Simulation summary

When Ba4TeO3 in Pm-3m, no. 221 is calculated with GGA-PBEsol (remark: doubtful: the cell and its end members may not have kept one structure), the energy of mixing from BaO and BaTe in the Fm-3m structure is 531.9 meV/atom.